Calculated properties

Calculations on the (0001) surface of β-Ge3N4 (6.2 Å thick film) with DFT-PBE (remark: doubtful: it includes the strain energy of another functional's geometry) yield a surface energy of 1.89 J/m².
Calculations on In6Al4As8SbP in P1 with PBEsol+D3(BJ) (remark: doubtful: it includes the strain energy of another functional's geometry) yield a formation energy of -0.19 eV per atom.